Computed values

CuBiO₂ in P3m1, at 16 GPa; mBJ; effective mass of electrons: 0.66 m_e
ordered HgS₀.₅Se₀.₅ in P3m1; DFT-LDA (remark: without LO-TO splitting); highest phonon wavenumber at q = 0 (without LO–TO splitting): 254 cm^-1
AlB₅N₆ in R32, -0.8% uniaxial strain along [11-20]; GFN1-xTB (tight binding) (remark: doubtful: it relaxed to a cell whose proportions differ from the given one's by over 8%); average volume per atom: 10.4 Å³/atom
Pb₂ZrSnO₆ in Amm2; r2SCAN meta-GGA; unit-cell parameter a: 8.205 Å; b lattice parameter: 5.858 Å; cell parameter along the c axis: 5.937 Å; crystallographic density Dx: 8.384 g/cc; mean nearest-neighbor separation: 2.105 Å; distance from oxygen to the furthest atom in its first coordination sphere: 2.173 Å
NaBiS₂ in R3̄m; DFT (PBE); energy relative to the P4/mmm phase: -100.2 meV atom⁻¹
VWS2Se2 in P-6m2; PBE+D3(BJ); crystallographic density Dx: 6.993 g/cc; mean nearest-neighbor separation: 2.444 Å; unit-cell parameter a: 3.218 Å; cell parameter along the c axis: 12.10 Å; average distance from the V site to its 6 nearest neighbors: 2.365 Å
WMo in R-3m; DFT-LDA; DOS within ~0.2 eV of EF: 0.752 states/eV per atom; mean carrier speed at the Fermi energy: 7.170 10⁵ m/s; energy relative to the P21/m phase: 413.1 meV atom⁻¹
CrTiN2 in P4/mmm; DFT (PBEsol); crystallographic density Dx: 5.944 g/cc; mean nearest-neighbor separation: 2.066 Å; unit-cell parameter a: 2.940 Å; cell parameter along the c axis: 4.132 Å; average distance from the Ti site to its 6 nearest neighbors: 2.075 Å
InAuO in Cmme, at 12 GPa; PBE+D3; average volume per atom: 16.9 Å³/atom
HfTa₃C₂N₂ in P3m1; r2SCAN+rVV10; DOS within ~0.2 eV of EF: 0.392 states/eV per atom
GdScFe4 in F-43m; DFT (PBEsol); crystallographic density Dx: 8.289 g/cc; mean nearest-neighbor separation: 2.607 Å; unit-cell parameter a: 6.987 Å; average distance from the Gd site to its 16 nearest neighbors: 2.929 Å
rutile GeO₂, +0.8% uniaxial strain along [100]; DFT-LDA; elastic strain energy: 0.281 meV atom⁻¹; uniaxial stress (tension positive): 1.280 GPa